DFT results

r²SCAN with HSE06's shift run on Mg15.6Hf15.2Al9.2O59.9 glass (remark: a learned potential made the glass) finished: calculated Tauc band gap = 5.58 eV, refractive index at 633 nm = 1.871
r²SCAN with HSE06's shift run on melt-quenched amorphous Hf0.43Al0.26Zr0.26Y0.05Ox (remark: a learned potential made the glass) finished: calculated Tauc band gap = 5.35 eV, refractive index at 633 nm = 2.021